First-principles data

## clean (111) surface of copper, one impact of a neutral 25 eV Ar atom, incidence: normal, impact parameters: 1.39 Å and 1.43 Å (two first-layer Cu atoms), slab temperature: 0 K, depth origin: topmost host atom, positive downward
r2SCAN molecular dynamics results
remark: one trajectory, not a mean
instantaneous separation r between the projectile and its nearest neighbour at 1.2 fs: 3.97 Å
instantaneous separation r between the projectile and its nearest neighbour at 7.1 fs: 3.37 Å
instantaneous separation r between the projectile and its nearest neighbour at 13 fs: 2.80 Å
instantaneous separation r between the projectile and its nearest neighbour at 19.1 fs: 2.26 Å
instantaneous separation r between the projectile and its nearest neighbour at 25.5 fs: 1.82 Å
instantaneous separation r between the projectile and its nearest neighbour at 30.1 fs: 1.66 Å

## monoclinic-phase HfO2(-111) without adsorbates, one impact of a neutral 75 eV Ar atom, incident along the normal, aimed at a point 0.1 Å from the highest Hf atom, on a line that passes 1.69 Å from O at the top and 0.10 Å from Hf 0.9 Å below the top, slab at 0 K, depths below the host's highest atom, negative above it
r2SCAN molecular dynamics results
remark: the pseudopotentials make the closest collision's repulsion too high; one trajectory, not a mean
instantaneous separation r between the projectile and its nearest neighbour at 20.8 fs: 1.33 Å
instantaneous separation r between the projectile and its nearest neighbour at 27.3 fs: 2.35 Å
instantaneous separation r between the projectile and its nearest neighbour at 32.6 fs: 2.76 Å
instantaneous separation r between the projectile and its nearest neighbour at 37.8 fs: 3.16 Å
instantaneous separation r between the projectile and its nearest neighbour at 43 fs: 3.60 Å

## clean (100) surface of tungsten, one impact of a neutral 25 eV He atom, incidence: normal, impact parameters: 1.46 Å and 1.59 Å (two first-layer W atoms), slab temperature: 0 K, depth origin: topmost host atom, positive downward
r2SCAN molecular dynamics results
remark: one trajectory, not a mean
instantaneous separation r between the projectile and its nearest neighbour at 0.4 fs: 3.49 Å
instantaneous separation r between the projectile and its nearest neighbour at 2.3 fs: 2.91 Å
instantaneous separation r between the projectile and its nearest neighbour at 4.1 fs: 2.37 Å
instantaneous separation r between the projectile and its nearest neighbour at 6.1 fs: 1.91 Å
instantaneous separation r between the projectile and its nearest neighbour at 8 fs: 1.57 Å
instantaneous separation r between the projectile and its nearest neighbour at 10.2 fs: 1.50 Å

## bare Ru(0001), one impact of a neutral 25 eV F atom, incident along the normal, aimed at a point 0.1 Å from the highest Ru atom, on a line that passes 0.10 Å from Ru at the top and 1.48 Å from Ru 2.0 Å below the top, slab at 0 K, depths below the host's highest atom, negative above it
r2SCAN molecular dynamics results
remark: one trajectory, not a mean
instantaneous separation r between the projectile and its nearest neighbour at 25.4 fs: 3.10 Å

## bare Pt(111), one impact of a neutral 6.8 eV Xe atom, incident at 45° from the normal, on a line that passes 1.69 Å from Pt at the top and 0.41 Å from Pt at the top, slab at 0 K, depths below the host's highest atom, negative above it
r2SCAN molecular dynamics results
remark: one trajectory, not a mean
instantaneous separation r between the projectile and its nearest neighbour at 1.3 fs: 4.46 Å
instantaneous separation r between the projectile and its nearest neighbour at 24 fs: 4.04 Å
instantaneous separation r between the projectile and its nearest neighbour at 44.4 fs: 3.46 Å
instantaneous separation r between the projectile and its nearest neighbour at 64.8 fs: 2.91 Å
instantaneous separation r between the projectile and its nearest neighbour at 85.6 fs: 2.42 Å
instantaneous separation r between the projectile and its nearest neighbour at 104 fs: 2.21 Å

## clean (110) surface of molybdenum, one impact of a neutral 25 eV H atom, impact along the surface normal, target point offset 0.1 Å from the highest Mo, initial lateral distances 0.10 Å to top Mo and 1.47 Å to subsurface Mo (2.1 Å deep), substrate temperature 0 K, depths referenced to the highest host atom, positive inward
r2SCAN molecular dynamics results
remark: one trajectory, not a mean; leaves out the loss to the electrons, which may be larger
instantaneous separation r between the projectile and its nearest neighbour at 0.1 fs: 2.81 Å
instantaneous separation r between the projectile and its nearest neighbour at 1 fs: 2.18 Å
instantaneous separation r between the projectile and its nearest neighbour at 1.9 fs: 1.55 Å
instantaneous separation r between the projectile and its nearest neighbour at 2.8 fs: 0.94 Å
instantaneous separation r between the projectile and its nearest neighbour at 3.4 fs: 0.79 Å
instantaneous separation r between the projectile and its nearest neighbour at 4.3 fs: 1.23 Å

## clean Si(100)-p(2×2) asymmetric-dimer surface after addition of 13.5 F/nm², one impact of a neutral 25 eV Ar atom, incident along the normal, on a line that passes 1.99 Å from F 0.9 Å above the top and 1.23 Å from F 0.2 Å below the top, slab at 0 K, depths below the host's highest atom, negative above it
r2SCAN molecular dynamics results
remark: one trajectory, not a mean
instantaneous separation r between the projectile and its nearest neighbour at 32.7 fs: 1.93 Å
instantaneous separation r between the projectile and its nearest neighbour at 40.5 fs: 2.08 Å
instantaneous separation r between the projectile and its nearest neighbour at 89.6 fs: 2.39 Å
instantaneous separation r between the projectile and its nearest neighbour at 161.6 fs: 2.52 Å
instantaneous separation r between the projectile and its nearest neighbour at 215.6 fs: 3.36 Å
instantaneous separation r between the projectile and its nearest neighbour at 269.6 fs: 3.59 Å

## graphite(0001), one impact of a neutral 66 eV Ar atom, incident along the normal, on a line that passes 0.70 Å from C at the top and 0.72 Å from C at the top, slab at 0 K, depths below the host's highest atom, negative above it
r2SCAN molecular dynamics results
remark: one trajectory, not a mean
instantaneous separation r between the projectile and its nearest neighbour at 23.8 fs: 1.76 Å
instantaneous separation r between the projectile and its nearest neighbour at 31.4 fs: 2.19 Å
instantaneous separation r between the projectile and its nearest neighbour at 135.1 fs: 2.69 Å
instantaneous separation r between the projectile and its nearest neighbour at 305.7 fs: 2.19 Å
instantaneous separation r between the projectile and its nearest neighbour at 476.9 fs: 2.78 Å
instantaneous separation r between the projectile and its nearest neighbour at 681.1 fs: 4.28 Å

## single-layer MoS2 nanosheet, one impact of a neutral 35 eV Ar atom, at normal incidence, aiming point 0.1 Å from the center of the largest gap between surface atoms, line of incidence 1.73 and 1.87 Å from two surface S atoms, substrate at 0 K, depths relative to the highest substrate atom, positive into the substrate
r2SCAN molecular dynamics results
remark: one trajectory, not a mean
instantaneous separation r between the projectile and its nearest neighbour at 37.4 fs: 2.10 Å
instantaneous separation r between the projectile and its nearest neighbour at 70.7 fs: 2.35 Å
instantaneous separation r between the projectile and its nearest neighbour at 159.7 fs: 2.29 Å
instantaneous separation r between the projectile and its nearest neighbour at 198 fs: 3.08 Å
instantaneous separation r between the projectile and its nearest neighbour at 217.9 fs: 3.77 Å